DFT results

Q: What does r²SCAN+rVV10 give for a shorted metal-ferroelectric-metal structure of Pca2_1 ZrO2(111) with Co(0001) as top and bottom electrodes (6 cation planes thick, hcp Co strained to fit the film, abrupt single-domain model, polarization counted from cubic fluorite, at the interface that the polarization points away from) (remark: not checked against measurements; an electrode reconstructed)?
A: The areal density of O(film)–Co(electrode) contacts is 13.1 per nm², the minimum O(film)–Co(electrode) interatomic distance d_min is 1.97 Å, the avg. contact length, film O to electrode Co is 2.08 Å, the areal density of Zr(film)–Co(electrode) contacts is 28.4 per nm², the minimum Zr(film)–Co(electrode) interatomic distance d_min is 2.92 Å and the avg. contact length, film Zr to electrode Co is 3.19 Å.